Ti2TaMoC3 (P1) / WC (remark: doubtful: it includes the strain energy of another functional's geometry) / energy per atom referenced to the P-1-ordered phase with 80% unlike pairs -4.730 meV/atom